First-principles data

1. ZrIr2Zn (space group Cmcm, No. 63): r2SCAN enthalpy of formation -0.70 eV/atom
2. ZrNi4Ge2 (space group P42/mnm, No. 136): LDA enthalpy of formation -0.56 eV/atom
3. Mg3Ni2 (space group P42/mnm): r2SCAN enthalpy of formation -0.06 eV/atom
4. Ti3B5O (space group P-3m1, No. 164): r2SCAN enthalpy of formation -1.38 eV/atom
5. Ti4Pb2C3 (space group R-3m, No. 166): r2SCAN enthalpy of formation -0.69 eV/atom
6. Sr3Al2Ge3O12 (space group Ia-3d): HSE06 enthalpy of formation -2.54 eV/atom
7. Ba16HgPt7O24 (space group P2/m, No. 10), NM calculation: HSE06 enthalpy of formation -2.02 eV/atom
8. Li4Ca3Si2N6 (space group P-1, No. 2): r2SCAN enthalpy of formation -1.15 eV/atom
9. W2C (space group P4/nmm, No. 129): vdW-DF-cx enthalpy of formation 0.01 eV/atom [experiment: W2C (P-3m1): formation enthalpy -26.4 kJ/mol (298 K)]
10. MnAuS2 (space group P-6m2, No. 187): r2SCAN enthalpy of formation -0.52 eV/atom
11. AuInO2 (space group Cmcm): r2SCAN enthalpy of formation -1.16 eV/atom
12. SrIr2BeB (space group C2/c, No. 15): r2SCAN enthalpy of formation -0.60 eV/atom